Calculated properties

HSE06 on r²SCAN geometries run on amorphous In-Ga-Zn oxide (In:Ga:Zn = 5:1:6), In atom (bonded to 5 O; 3.27 Å from the defect) at interstitial H (charge -1; as H on metal; nearest metals In at 1.8 Å, Ga at 2.2 Å, Zn at 2.6 Å, Zn at 2.7 Å and Ga at 2.9 Å) (remark: such values missed their lab check, which had only other elements; a learned potential made the glass; usually not the lowest form at this charge) finished: ¹¹⁵In quadrupolar coupling constant C_Q = 209 MHz
optB88-vdW on rev-vdW-DF2 geometries run on unmodified nickel (111), ordered monolayer of the carboxylic acid C11H5F17O2 (R-COOH → RCOO* + ½ H2, R = 1H,1H,2H,2H-perfluorodecyl), surface density 2.75 molecules per nm², 1 in each cell (remark: not checked against measurements; noisy by about 0.05 eV) finished: work function of the bare surface = 5.38 eV
DFT-r2SCAN run on Ti-on-Si substitution at the tetragonal-WSi2(110)/3C-SiC(111) coincidence interface, Si-terminated on the SiC side, area per solute 0.71 nm², supercell with 4:9 surface cells, rotation angle 0.2°, in-plane strains in SiC of -1.7% and -2.5% (remark: not checked against measurements; an idealized interface, with no sites tried inside the SiC) finished: EFS^seg, bulk WSi2 substitutional site to WSi2 fracture surface (negative if bound) = -1.74 eV
HSE06 on r²SCAN geometries run on non-crystalline In–Ga–Zn oxide with [In]:[Ga]:[Zn] = 1:4:1, O atom (bonded to 3 Ga; 2.56 Å from the defect) at an O vacancy holding one H (charge +1; as H on metal; the missing O was bonded to 2 Ga and 1 Zn; nearest metals Zn at 1.6 Å, Ga at 1.7 Å, Ga at 3.1 Å, Ga at 3.1 Å and Ga at 3.3 Å) (remark: such values missed their lab check; a learned potential made the glass) finished: C_Q(¹⁷O) = 5.66 MHz